Computed values

Zr (Fm-3m), (111) surface, 7.7 Å film by DFT-PBEsol → surface energy 1.70 J/m²; vs expt.: Zr (α (hcp), P63/mmc): mean surface energy 1.9 J/m²